Calculated properties

Ag2CdSiTe3S (Cm) | HSE06 + spin-orbit coupling | intrinsic Seebeck coefficient at 600 K: -517 uV/K | intrinsic Seebeck coefficient at 900 K: -352 uV/K
BiSiSe3 (R-3) | HSE06 + spin-orbit coupling | intrinsic Seebeck coefficient at 600 K: -198 uV/K | intrinsic Seebeck coefficient at 900 K: -87 uV/K
K4P3 (Cmcm) | HSE06 + spin-orbit coupling | thermopower S (undoped, c direction, 300 K): 35 uV/K | thermopower S (undoped, c direction, 600 K): 74 uV/K | thermopower S (undoped, c direction, 900 K): 96 uV/K
BaP3 (C2/m) | r2SCAN + spin-orbit coupling (remark: The undoped crystal's own electrons and holes change the coefficient by 10 μV/K or more up to 10¹⁸ per cm³ at 600 K and up to 10¹⁹ at 900 K, and the second set's often at heavier doping and lower temperature too. Those values, of which some even have their sign reversed, hang on the gap, and on giving electrons and holes the same relaxation time. r2SCAN usually makes a gap too narrow. HSE06 gives these bands a gap of 1.16 eV) | intrinsic S(600 K) along the σ_max axis: -289 uV/K | intrinsic S(900 K) along the σ_max axis: -268 uV/K | Seebeck coefficient α without doping (second most conductive axis, T = 600 K): -375 uV/K | Seebeck coefficient α without doping (second most conductive axis, T = 900 K): -265 uV/K | thermopower S at 600 K (undoped, direction of third-highest electrical conductivity): -271 uV/K | thermopower S at 900 K (undoped, direction of third-highest electrical conductivity): -196 uV/K
Ti3GaC2 MAX phase | HSE06 + spin-orbit coupling | Seebeck tensor component Saa at 300 K without doping: 8 uV/K | Seebeck tensor component Saa at 600 K without doping: 16 uV/K | Seebeck tensor component Saa at 900 K without doping: 21 uV/K
Sr2AgAuO4 (C2/m) | r2SCAN + spin-orbit coupling | intrinsic S(900 K) along the σ_max axis: -493 uV/K | Seebeck coefficient α without doping (second most conductive axis, T = 900 K): 512 uV/K | thermopower S at 900 K (undoped, direction of third-highest electrical conductivity): 324 uV/K
samarium ditelluride (P4/nmm) | r2SCAN + spin-orbit coupling (remark: The undoped crystal's own electrons and holes change the coefficient by 10 μV/K or more up to 10²⁰ per cm³ at 300 K, up to 10²¹ at 600 K and up to 10²¹ at 900 K, and the second set's often at heavier doping and lower temperature too. Those values hang on the overlap, and on giving electrons and holes the same relaxation time. r2SCAN can close a real gap) | Seebeck tensor component Saa at 300 K without doping: 1 uV/K | Seebeck tensor component Saa at 600 K without doping: 2 uV/K | Seebeck tensor component Saa at 900 K without doping: 2 uV/K | thermopower S (undoped, c direction, 300 K): -29 uV/K | thermopower S (undoped, c direction, 600 K): -42 uV/K | thermopower S (undoped, c direction, 900 K): -49 uV/K
thallium gallium diselenide (I4/mcm) | HSE06 + spin-orbit coupling | intrinsic Seebeck coefficient at 600 K: -116 uV/K | intrinsic Seebeck coefficient at 900 K: -102 uV/K